Compound, Case, Functional, Remark, Core-level Hf 4f binding-energy shift (relative to the perfect crystal) [eV]
monoclinic hafnia, "Mg replacing Hf neighboring a vacancy on the O sublattice (Mg_Hf–V_O), charge 0, on the O site with 3 Hf at 2.04 to 2.14 Å, atom: Hf with 6 O at 2.02 to 2.15 Å, 2.3 Å from the defect", PBEsol ΔSCF on r2SCAN geometries, "such values missed their lab check, which had only other elements; the frozen core may make Hf's shifts 10 to 20% too large", 0.24